Task: estimate the r²SCAN+rVV10 result for the 119Sn Mössbauer spectrum of TlAg2SnCl8 (P-1).
Answer: tin isomer shift referenced to SnO₂ or CaSnO₃ 0.82 mm/s, quadrupole splitting ΔE_Q of Sn -0.10 mm/s, electric field gradient V_zz at Sn 1.03 ×10²¹ V/m² and EFG asymmetry parameter η at the Sn site 0.95

Q: What does DFT (r2SCAN) give for MgHfWO6 (P42nm)?
A: The NN W–O separation is 1.91 Å, the NN Hf–O separation is 2.06 Å and the NN Mg–O separation is 2.08 Å.

Q: What does r²SCAN+rVV10 give for K₂ZrGeS₅ (#36)?
A: The NN Ge–S separation is 2.11 Å, the NN Zr–S separation is 2.32 Å and the NN K–S separation is 3.10 Å.

Task: estimate the r²SCAN+rVV10 result for BiIn2AlSe6 (C2/c).
Answer: K/μ 1.89, speed of sound (longitudinal) 2.24 km/s, transverse acoustic velocity 1.24 km/s, v_m 1.39 km/s, Debye characteristic temperature 134 K and minimum lattice thermal conductivity κ_min 0.28 W/m-K

Task: estimate the r²SCAN+U result for Ba₃NiRu₂O₉ (#164).
Answer: electric field gradient V_zz at Ni 0.047 ×10²¹ V/m², EFG asymmetry parameter η at the Ni site 0.00, magnitude of e²qQ/h at the Ni site 0.185 MHz, max. NQR freq. (Ni) 0.092 MHz, electric field gradient V_zz at Ru -0.76 ×10²¹ V/m² and EFG asymmetry parameter η at the Ru site 0.00

Q: What does r²SCAN+rVV10 give for Rb₂IrBr₂Cl₄ (#139)?
A: The L* is 38, the a* is 2, the CIELAB b* (+ yellow, − blue) is -6 and the C* is 6.

Task: estimate the DFT (r2SCAN) result for YZr₂Co₃ (#123).
Answer: incompressibility 114 GPa

Task: estimate the hybrid DFT (HSE06) result for Ca3Ga2Ge3O12 (Ia-3d).
Answer: theoretical electronic band gap 5.12 eV

Q: What does hybrid DFT (HSE06) give for NpAm2O6 (P-3m1)?
A: The theoretical E_g (one spin channel) is 4.00 eV.

Q: What does r²SCAN+rVV10 give for Au(SeH)Se (C2/m)?
A: The plasma frequency is 0.51 eV, the rms electron group velocity at E_F is 2.37 ×10⁵ m/s, the product of resistivity and mean free path is 521 ×10⁻¹⁶ Ω m², the smallest intraband plasma frequency is 0.31 eV, the maximum plasma frequency is 0.62 eV and the ρ × λ (best axis) is 375 ×10⁻¹⁶ Ω m².

Task: estimate the r²SCAN+rVV10 result for Ac₄B₄Br₅ (#12).
Answer: plasma frequency 1.75 eV, rms electron group velocity at E_F 9.12 ×10⁵ m/s, product of resistivity and mean free path 146 ×10⁻¹⁶ Ω m², smallest intraband plasma frequency 0.05 eV, maximum plasma frequency 2.99 eV and ρ × λ (best axis) 50.0 ×10⁻¹⁶ Ω m²

Task: estimate the DFT (r2SCAN) result for Sc3Cu2Ga3 (Cmcm).
Answer: mean Bader charge on scandium atoms 1.55 e, mean Bader charge on copper atoms -0.92 e and mean Bader charge on gallium atoms -0.94 e

Q: What does r²SCAN+rVV10 shifted to the HSE06 gap give for C₁₀H₁₄B₂Cl₄N₂O₄Pt (#2)?
A: The direct absorption edge (α = 1 μm⁻¹) is 3.69 eV, the theoretical energy difference ΔE (absorption onset minus band gap) is 0.13 eV, the direct absorption edge (α = 10 μm⁻¹) is 4.98 eV, the absorption coefficient at 589 nm from direct transitions is 0.00 per μm and the ideal solar cell efficiency for a 0.5 μm thick absorber with direct absorption only is 0.6 %.

Task: estimate the hybrid DFT (HSE06) result for La₂MgFeO₆ (#12).
Answer: theoretical E_g (direct) 2.33 eV

Task: estimate the DFT (r2SCAN) result for SrMg₂₂Ga₆ (#225).
Answer: NN Mg–Ga separation 2.70 Å, closest Mg–Mg contact distance 2.90 Å and NN Sr–Mg separation 3.42 Å

Task: estimate the DFT (r2SCAN) result for Ca2Mg3In (R-3m).
Answer: number of electrons in occupied 5s states per In atom 1.7, occupied In 5s band centre relative to E_F -5.50 eV, number of electrons in occupied 5p states per In atom 3.7 and occupied In 5p band centre relative to E_F -2.03 eV

Task: estimate the DFT (r2SCAN) result for La₂Al₇ (#164).
Answer: mean Bader charge on lanthanum atoms 1.20 e and mean Bader charge on aluminum atoms -0.34 e

Q: What does DFT (r2SCAN) give for Ba₈Pd₂PtIn (#10)?
A: The electric field gradient V_zz at Pd is -3.25 ×10²¹ V/m², the EFG asymmetry parameter η at the Pd site is 0.27, the magnitude of e²qQ/h at the Pd site is 51.8 MHz, the max. NQR freq. (Pd) is 15.3 MHz, the electric field gradient V_zz at In is 8.55 ×10²¹ V/m² and the EFG asymmetry parameter η at the In site is 0.84.

Task: estimate the r²SCAN shifted to the HSE06 gap result for ZrNbO₄F (#17).
Answer: n_∞ 2.01, high-frequency relative permittivity 4.05, n(589 nm) 2.06, long-wavelength Δn 0.128, birefringence value (Δn) at λ = 589 nm 0.143 and Abbe no. 32

Q: What does hybrid DFT (HSE06) give for RbCdScS₃ (#11)?
A: The theoretical electronic band gap is 3.20 eV.

Q: What does r²SCAN+U+rVV10 give for PbMn₂I₈ (#12)?
A: The NN Mn–I separation is 2.66 Å, the closest I–I contact distance is 2.83 Å and the NN Pb–I separation is 3.19 Å.

Q: What does DFT (r2SCAN) give for Sn-119 Moessbauer spectrometry of Mg₂SnN (#166)?
A: The tin isomer shift referenced to SnO₂ or CaSnO₃ is 2.51 mm/s, the quadrupole splitting ΔE_Q of Sn is 2.01 mm/s, the electric field gradient V_zz at Sn is -24.3 ×10²¹ V/m² and the EFG asymmetry parameter η at the Sn site is 0.00.

Q: What does DFT (r2SCAN) give for YbTcO₃ (#161)?
A: The V/N is 12.0 Å3/atom.

Task: estimate the DFT (r2SCAN) result for BaAl₂ (#74).
Answer: magnitude of e²qQ/h at the Al site 1.18 MHz and max. NQR freq. (Al) 0.353 MHz

Task: estimate the DFT (r2SCAN) result for Rb₃Tm(BO₃)₂ (#164).
Answer: m_h* (ab plane) 1.4 mₑ

Task: estimate the DFT (r2SCAN) result for BaGaSn₂ (#11).
Answer: average atomic basin volume of barium from Bader analysis 29.5 Å3, average atomic basin volume of gallium from Bader analysis 23.4 Å3 and average atomic basin volume of tin from Bader analysis 34.4 Å3

Task: estimate the DFT (r2SCAN) result for hexagonal Mn5Si3 (P63/mcm).
Answer: site-projected magnetic moment of Si -0.17 μB

Q: What does DFT (r2SCAN) give for Mg₂Ni₄C (#141)?
A: The unscreened free-electron (Drude) plasma energy is 3.06 eV, the lowest principal unscreened plasma frequency is 1.62 eV, the lowest bulk plasmon energy is 15.65 eV, the plasmonic quality factor −ε_1/ε_2 at 633 nm is 0.34, the solar absorptance α_s (opaque) is 41 % and the visible light transmission (VLT) through a 10 nm film is 33 %.

Task: estimate the DFT (r2SCAN) result for Mn₃Co (#139).
Answer: Im ε_inter at ħω = 0.5 eV 29, Im ε_inter at ħω = 0.75 eV 29, Im ε_inter at ħω = 1 eV 30, Im ε_inter at ħω = 1.25 eV 29, Im ε_inter at ħω = 1.5 eV 26 and Im ε_inter at ħω = 2 eV 24

Q: What does DFT (r2SCAN) give for Zr₂Fe₃Si (#194) (remark: metallic, and in good metals electrons carry most of the heat)?
A: The electronic contribution to the thermal conductivity (WF law, PBEsol, 300 K) is 21 W/m-K, the K/μ is 1.46, the speed of sound (longitudinal) is 6.24 km/s, the transverse acoustic velocity is 3.74 km/s, the v_m is 4.13 km/s, the Debye characteristic temperature is 503 K and the minimum lattice thermal conductivity κ_min is 1.3 W/m-K.

Q: What does hybrid DFT (HSE06) give for Sr₂Pd₃O₈ (#12)?
A: The theoretical electronic band gap is 2.60 eV.

Task: estimate the DFT (r2SCAN) result for Ag6Au5Bi (Cmmm).
Answer: L* 91, a* -2, CIELAB b* (+ yellow, − blue) 10 and C* 11